{"formula": "monoclinic cesium sodium magnesium oxide (CsNaMgO2)", "sg": "C2/c, monoclinic", "case": "(110)-oriented surface, 10.0 Å slab", "xc": "HSE06", "theoretical band gap [eV]": 2.4}